Simulation summary

At the MACE-MPA-0 (machine-learned potential) level, TiP-type ZrAs (P63/mmc) (+2.4% biaxial strain in the (0001) plane) shows an E_strain of 11.22 meV atom⁻¹ and a mean biaxial stress (tension positive) of 3.521 GPa.